When a vacuum-separated Hf0.5Zr0.5O2 (001) slab containing 6 cation planes and constructed from the non-centrosymmetric orthorhombic structure (space group Pca2_1) (P along c, Hf and Zr in alternate planes, 1×2 periodicity, 2 OH⁻ on the positive polar surface and 2 H⁺ on the negative polar surface, doping 1 Ba_Hf and 1 V_O per 53 Å², dopant sites in the top cation layer of the negative polar surface) is calculated with one-shot HSE06 on r2SCAN+rVV10 orbitals and geometries (remark: the same calculation in r2SCAN+rVV10 missed its lab check; includes a rearrangement of a face with the dopants in the middle), the E_seg for Ba from the film centre, negative if favourable is -2.421 eV per Ba.